Formula  Space group  Functional  Bulk modulus [GPa]
LiPt₄Te₄  No. 166  r2SCAN+D4  66
AsNa₂PrS₃Se  No. 4  r2SCAN+rVV10  31
CaHfN₃Zr  No. 156  r2SCAN  204
TaBe3  R-3m  r2SCAN  170
Be₂C₅V₄  No. 166  r2SCAN  268
Bi₂Nb₃Te₅  No. 160  r2SCAN+rVV10  97
BLiSe₂  No. 122  r2SCAN+rVV10  60
potassium triselenide  No. 64  r2SCAN  31